Task: estimate the optB88-vdW//r2SCAN+rVV10 result for the reaction [C2H3O2]* + Ru(acac)3 → acac* + [C2H3O2]Ru(acac)2 (Ru(acac)3 = tris(acetylacetonato)ruthenium) at a full inhibitor layer of acetic acid (bound by AcOH + NH2* → C2H3O2* + NH3; 4.3 per nm²), less one molecule per cell, on amorphous Si3N4 with 4.3×10¹⁴ cm⁻² NH2 and 4.3×10¹⁴ cm⁻² NH (A = 1.16 nm² per cell) (remark: not checked against measurements; its edge-sharing tetrahedra may be unusually reactive; one patch of a glass that a learned potential made; the slab has a lower form).
Answer: transition-state energy (relative to the separated reactants) 1.93 eV, activation barrier (from the adsorbed state) 3.48 eV, reaction energy (from the separated reactants to the adsorbed products) 0.29 eV and reaction energy (from the separated reactants to the separated products) 0.82 eV

Q: What does rev-vdW-DF2//r2SCAN+rVV10 give for the reaction O-H* + Hf(NMe2)4 → O-Hf(NMe2)3* + HNMe2 (Hf(NMe2)4 = tetrakis(dimethylamido)hafnium) at a full inhibitor layer of 1,2,4-triazole (bound by triazole + OH* → C2H2N3* + H2O; 4.2 per nm²) on amorphous HfO2 surface with an OH density of 6.7 nm⁻² (A = 1.19 nm² per cell) (remark: not checked against measurements; one patch of a glass that a learned potential made)?
A: The transition-state energy (relative to the separated reactants) is 0.13 eV, the activation barrier (from the adsorbed state) is 1.25 eV and the shift of the transition-state energy by the inhibitor (inhibited less uninhibited surface, each at its best site) is 1.80 eV.

Q: What does HSE06-D3(BJ)//r2SCAN+rVV10 give for the reaction O-GaMe2* + O3 → O-GaMe(CH2-OOOH)* (oxidant's insertion; following O-H* + GaMe3 → O-GaMe2* + CH4; the grafted Ga is bonded to one O and one OH of the surface) on α-cristobalite SiO2(101) with 4.9 single silanols per nm² (1.63 nm² cell) (remark: not checked against measurements; one determinant describes ozone poorly)?
A: The transition-state energy (relative to the separated reactants) is 0.51 eV and the reverse barrier is 2.65 eV.

Task: estimate the rev-vdW-DF2//r2SCAN+rVV10 result for the reaction HfCl4 → HfCl3* + Cl* at a full inhibitor layer of hexafluoroacetylacetone (enol) (bound by Hhfac → C5HO2F6* + ½ H2; 2.0 per nm²) on clean (110) surface of tungsten (A = 1.48 nm² per cell) (remark: not checked against measurements; an unconfirmed saddle).
Answer: transition-state energy (relative to the separated reactants) -1.15 eV and shift of the transition-state energy by the inhibitor (inhibited less uninhibited surface, each at its best site) 1.47 eV

Q: What does optB88-vdW//r2SCAN+rVV10 give for the reaction O-[C5H13O2Si]* + MoCl5 → O-MoCl4* + [C5H13O2Si]Cl at a full inhibitor layer of trimethoxy(propyl)silane (bound by Si(nPr)(OMe)3 + H* → SiC5H13O2* + CH4O; 2.0 per nm²) on amorphous TiO2 surface with an OH density of 4.1 nm⁻² (A = 1.46 nm² per cell) (remark: not checked against measurements; an unconfirmed saddle; one patch of a glass that a learned potential made)?
A: The transition-state energy (relative to the separated reactants) is 0.55 eV and the activation barrier (from the adsorbed state) is 1.52 eV.

Q: What does rev-vdW-DF2//r2SCAN+rVV10 give for the reaction Hf(OiPr)4 → Hf(OiPr)3* + OiPr* (Hf(OiPr)4 = tetraisopropoxohafnium) at a full inhibitor layer of acetylacetone (enol) (bound by Hacac → C5H7O2* + ½ H2; 2.7 per nm²) on clean (111) surface of copper (A = 1.48 nm² per cell) (remark: not checked against measurements; an unconfirmed saddle; the inhibitors move aside, over an unknown barrier)?
A: The transition-state energy (relative to the separated reactants) is -0.25 eV, the activation barrier (from the adsorbed state) is 0.49 eV and the shift of the transition-state energy by the inhibitor (inhibited less uninhibited surface, each at its best site) is 0.54 eV.

Q: What does optB88-vdW//r2SCAN+rVV10 give for the reaction MoF6 → MoF5* + F* at a full inhibitor layer of butylphosphonic acid (bound by BuPO3H2 + OH* → PC4H10O3* + H2O; 5.4 per nm²) on amorphous Al2O3 surface with an OH density of 7.2 nm⁻² (A = 1.11 nm² per cell) (remark: not checked against measurements; from a constrained structure, not a true saddle; one patch of a glass that a learned potential made; the reference layer relaxed to a lower form; the slab has a lower form)?
A: The transition-state energy (relative to the separated reactants) is 5.50 eV, the activation barrier (from the adsorbed state) is 5.99 eV and the shift of the transition-state energy by the inhibitor (inhibited less uninhibited surface, each at its best site) is 7.13 eV.

Q: What does optB88-vdW//r2SCAN+rVV10 give for the reaction Ru(tmm)(CO)3 → C7H5O3Ru* + H* (by C-H scission; Ru(tmm)(CO)3 = tricarbonyl(trimethylenemethane)ruthenium) on clean (111) surface of iridium (A = 1.02 nm² per cell) (remark: r2SCAN+rVV10 missed its lab check on barriers)?
A: The transition-state energy (relative to the separated reactants) is -2.09 eV.

Q: What does rev-vdW-DF2//r2SCAN+rVV10 give for the reaction MoOCl4 → MoOCl3* + Cl* at a full inhibitor layer of butylphosphonic acid (bound by BuPO3H2 → PC4H10O3* + ½ H2; 5.9 per nm²), less one molecule per cell, on bare Mo(110) (1.54 nm² cell) (remark: not checked against measurements; the inhibitors move aside, over an unknown barrier; the reference layer relaxed to a lower form; the top may be a constrained point on the way into the layer)?
A: The transition-state energy (relative to the separated reactants) is -0.36 eV.

Task: estimate the r2SCAN+rVV10 result for the reaction Ru(tmm)(CO)3 → Ru(tmm)(CO)2* + CO* (Ru(tmm)(CO)3 = tricarbonyl(trimethylenemethane)ruthenium) at a full inhibitor layer of pyridine (bound by pyridine → C5H4N* + H*; 3.8 per nm²) on clean C54-TiSi2(001) (A = 1.57 nm² per cell) (remark: not checked against measurements; from a constrained structure, not a true saddle; the slab has a lower form; the top may be a constrained point on the way into the layer).
Answer: transition-state energy (relative to the separated reactants) 1.75 eV and shift of the transition-state energy by the inhibitor (inhibited less uninhibited surface, each at its best site) 4.14 eV

Task: estimate the optB88-vdW//r2SCAN+rVV10 result for the reaction HfCl4 → HfCl3* + Cl* at a full inhibitor layer of 1,2,4-triazole (bound by triazole → C2H3N3*; 3.8 per nm²), less one molecule per cell, on clean (0001) surface of ruthenium (A = 1.57 nm² per cell) (remark: not checked against measurements; an unconfirmed saddle; the inhibitors move aside, over an unknown barrier).
Answer: transition-state energy (relative to the separated reactants) -2.55 eV and shift of the transition-state energy by the inhibitor (inhibited less uninhibited surface, each at its best site) -0.31 eV

Task: estimate the r2SCAN+rVV10 result for the reaction La-O + NH3 → La-NH2 + H-O of one molecule with one La-O bond in vitreous LaAlO3 (at a representative 2.45 Å La–O bond, with the attacked La coordinated by 6 O, and the leaving O by 1 Al and 3 La at 99°, 112° and 121° to that bond) (remark: barely checked against measurements; a learned potential made the glass; other bonds change too; probably about 0.2 eV too low, to judge by coupled cluster on molecules; the search is unsure in glasses with a metal; the attacked bond doesn't fully break; a higher saddle may lie on the way).
Answer: transition-state energy (relative to the free gas and the empty glass) 1.90 eV and activation barrier (from the molecule's lowest state beside the bond) 0.18 eV

Q: What does PBE0-D3(BJ) on r2SCAN+rVV10 geometries give for the reaction Si-H + CH3OH → Si-OCH3 + H2 of one molecule with one Si-H bond in amorphous SiN:H network in which H makes up 20% of the atoms (Si44N62H26 cell) (mean from a sample of 3 typical bonds) (remark: barely checked against measurements; the glass is a bond-switching model; probably about 0.2 eV too low, to judge by coupled cluster on molecules)?
A: The transition-state energy (relative to the free gas and the empty glass) is 1.93 eV and the activation barrier (from the molecule's lowest state beside the bond) is 2.16 eV.

Q: What does rev-vdW-DF2 on r2SCAN+rVV10 geometries give for the reaction B-O + HF → B-F + H-O of one molecule with one B-O bond in borosilicate glass with an atomic ratio B:Si = 4:15 (modeled as Si30B8O72) (at a single typical bond 1.36 Å long, where the attacked boron has 3 B–O bonds and the leaving oxygen has 1 O–B and 1 O–Si bonds 145° apart) (remark: barely checked against measurements; the glass is a bond-switching model; probably about 0.2 eV too low, to judge by coupled cluster on molecules; the attacked bond doesn't fully break)?
A: The transition-state energy (relative to the free gas and the empty glass) is 0.65 eV and the activation barrier (from the molecule's lowest state beside the bond) is 1.05 eV.

Q: What does rev-vdW-DF2 on r2SCAN+rVV10 geometries give for the reaction Si-CH3 + NH3 → Si-NH2 + CH4 of one molecule with one Si-CH3 bond in porous organosilicate glass (SiCOH) with two methyl groups to three Si (modelled as Si27C18O45H54) (at one 1.84 Å bond picked as typical, with the attacked Si bonded to 3 O and 1 C, and the leaving C to 3 H and 1 Si at angles of 109°, 111° and 112° to the bond) (remark: barely checked against measurements; the glass is a bond-switching model; probably about 0.2 eV too low, to judge by coupled cluster on molecules)?
A: The transition-state energy (relative to the free gas and the empty glass) is 2.17 eV and the activation barrier (from the molecule's lowest state beside the bond) is 2.53 eV.

Q: What does optB88-vdW//r2SCAN+rVV10 give for the reaction Ru(EtCp)2 → C14H17Ru* + H* (by C-H scission; Ru(EtCp)2 = bis(ethylcyclopentadienyl)ruthenium) at a full inhibitor layer of bis(dimethylamino)dimethylsilane (bound by SiMe2(NMe2)2 → SiC6H17N2* + ½ H2; 0.7 per nm²) on clean (0001) surface of cobalt (A = 1.47 nm² per cell) (remark: not checked against measurements; the inhibitors move aside, over an unknown barrier)?
A: The transition-state energy (relative to the separated reactants) is -0.76 eV and the shift of the transition-state energy by the inhibitor (inhibited less uninhibited surface, each at its best site) is -0.31 eV.

Q: What does r2SCAN+rVV10 give for the reaction Si-N + NH3 → Si-NH2 + H-N of one molecule with one Si-N bond in Si46N32C26H28 model of a-SiCN:H at 21 at% H (single representative site, d(Si–N) = 1.86 Å, attacked Si coordination: 2 N + 2 C, leaving N coordination: 3 Si, ∠Si–N–Si = 117° and 128° to the breaking bond) (remark: barely checked against measurements; the glass is a bond-switching model; this glass's gap and easiest reactions may be those of defects; probably about 0.2 eV too low, to judge by coupled cluster on molecules; a higher saddle may lie on the way; counted from a lower form of the glass)?
A: The transition-state energy (relative to the free gas and the empty glass) is 2.57 eV.